Calculated properties

According to B3LYP-D4/C-PCM, the second transition state in the aqueous cleavage of the Hf-O bond of HfF3-OSi(OH)3 (a cluster model of a silicate of Hf) by H2O2 (keeping its O-O bond) (3 further explicit waters, etchant at 1 mol/L, a path on which the metal first binds the new group; at this point: 2 H transfers) has an unsigned wavenumber of the imaginary mode of 302 1/cm.

According to B3LYP-D4/C-PCM, the third transition state in the aqueous cleavage of the Hf-O bond of Hf(OH)3-OTi(OH)3 (a cluster model of doped or mixed HfO2) by H3PO4 (3 further explicit waters, etchant at 1 mol/L, a path on which the metal first binds the new group; at this point: Hf-O breaks) has an unsigned wavenumber of the imaginary mode of 109 1/cm.

According to ωB97X-D3(BJ), the transition state of the gas-phase abstraction Cu(iPr-amd) + NH2 → Cu(CH3CH(CH2)NC(CH3)NCH(CH3)CH3) + NH3 (doublet path; iPr-amd: N,N'-diisopropylacetamidinate) has an imag. freq. (abs. value) of 2589 1/cm, a length of the extra copper-nitrogen bond connecting the two reaction partners of 1.90 Å, a bond order (Mayer) of the additional Cu···N bonding interaction between the reactants of 0.63, a Hirshfeld group charge Q of the atoms originating from the first reactant of 0.04 e and an integrated spin density on the atoms of reactant 1 of 0.73.

At the B3LYP-D4/C-PCM level, the third TS in the Y-O bond-breaking reaction between HF2⁻(aq) and the Y2O3 model cluster Y(OH)2(H2O)-OY(OH)2(H2O) (3 further explicit waters, etchant at 1 mol/L, a path on which the metal first binds the new group; at this point: Y-O breaks) shows an unsigned wavenumber of the imaginary mode of 49 1/cm.

At the ωB97X-D3(BJ) level, the transition state for conversion of InClI2 and HI into InI3 and HCl by homogeneous vapor-phase protonolysis (singlet path) shows an imag. freq. (abs. value) of 485 1/cm and a Hirshfeld group charge Q of the atoms originating from the first reactant of -0.10 e.

According to ωB97X-D3(BJ), the gas-phase abstraction TS connecting the reactants GaF3 + SiCl3 to the products GaF2 + SiCl3F (doublet path) has an imag. freq. (abs. value) of 103 1/cm, a length of the extra gallium-silicon bond connecting the two reaction partners of 2.59 Å, a bond order (Mayer) of the additional Ga···Si bonding interaction between the reactants of 0.41, a Hirshfeld group charge Q of the atoms originating from the first reactant of -0.16 e and an integrated spin density on the atoms of reactant 1 of 0.43.

At the ωB97X-D3(BJ) level, the transition state of the gas-phase protolysis Pt(CH3)(NH2)2Cp + NH3 → Pt(NH2)3Cp + CH4 (singlet path) shows an imag. freq. (abs. value) of 1330 1/cm, a length of the extra platinum-hydrogen bond connecting the two reaction partners of 1.88 Å, a bond order (Mayer) of the additional Pt···H bonding interaction between the reactants of 0.14 and a Hirshfeld group charge Q of the atoms originating from the first reactant of 0.08 e.

At the ωB97X-D3(BJ) level, the transition state of the gas-phase oxidative addition MoCl4 + H2S → MoH(SH)Cl4 (singlet path) shows an imag. freq. (abs. value) of 188 1/cm and a Hirshfeld group charge Q of the atoms originating from the first reactant of -0.04 e.